Calculated properties

crystal & symmetry & system & theory & remark & result \\
\hline
RuIr & P-3m1 & (10-10) surface, 4.7 Å film & WC & - & density of states within about 0.2 eV of the Fermi level 1.108 states/eV per atom \\
orthorhombic CaIrGaSn & No. 36 & - & DFT (r2SCAN) & - & density of states within about 0.2 eV of the Fermi level 0.444 states/eV per atom \\
hexagonal PdAu3 & No. 194 & (10-10) facet, 9.8 Å film & DFT-PBEsol & - & density of states within about 0.2 eV of the Fermi level 0.317 states/eV per atom \\
CrCo2Ge Heusler alloy & - & - & WC & - & density of states within about 0.2 eV of the Fermi level 0.598 states/eV per atom; mean Fermi velocity 2.080 10⁵ m/s; spin polarisation near the Fermi level 98.60 %; largest spin moment on one atom 2.065 μB \\
orthorhombic FeCoSi & No. 62 & (010) facet, 7.4 Å film & DFT (LDA) & - & density of states within about 0.2 eV of the Fermi level 1.030 states/eV per atom; spin polarisation near the Fermi level -33.12 %; largest spin moment on one atom 2.234 μB \\
Sc6Ru5Co & Immm & (001) surface, 6.7 Å film & DFT-PBEsol & - & density of states within about 0.2 eV of the Fermi level 1.177 states/eV per atom \\
tetragonal Mg3La4Y & No. 123 & (110) facet, 10.9 Å film & DFT (r2SCAN) & - & density of states within about 0.2 eV of the Fermi level 1.213 states/eV per atom \\
Sc3Cu & Immm & (010) surface, 4.8 Å film & DFT-PBEsol & - & density of states within about 0.2 eV of the Fermi level 2.035 states/eV per atom \\
Rh3Zn2Sb & P-3m1 & (11-20) surface, 4.3 Å film & SCAN+rVV10 & - & density of states within about 0.2 eV of the Fermi level 0.691 states/eV per atom \\
rhombohedral LuLaO2 & No. 166 & (11-20) facet, 8.4 Å film & DFT-PBEsol & - & density of states within about 0.2 eV of the Fermi level 0.529 states/eV per atom \\
tetragonal WPt5Zn4 & No. 123 & (110) facet, 3.9 Å film & DFT (r2SCAN) & - & density of states within about 0.2 eV of the Fermi level 0.608 states/eV per atom \\
trigonal Ni3Ga2Al & No. 164 & (11-20) facet, 8.1 Å film & HSEsol & - & density of states within about 0.2 eV of the Fermi level 0.337 states/eV per atom \\
orthorhombic SrMg2Pt & No. 63 & (001) facet, 12.2 Å film & DFT (r2SCAN) & - & density of states within about 0.2 eV of the Fermi level 0.504 states/eV per atom \\
monoclinic Au3Sn2Ge2 & No. 12 & (001) facet, 12.5 Å film & rev-vdW-DF2 & doubtful & density of states within about 0.2 eV of the Fermi level 0.485 states/eV per atom \\
tetragonal YPd3Au4 & No. 139 & - & hybrid DFT (HSE06) & - & density of states within about 0.2 eV of the Fermi level 0.380 states/eV per atom \\
orthorhombic Cu2In & No. 63 & (001) facet, 4.3 Å film & DFT-PBEsol & doubtful & density of states within about 0.2 eV of the Fermi level 0.474 states/eV per atom \\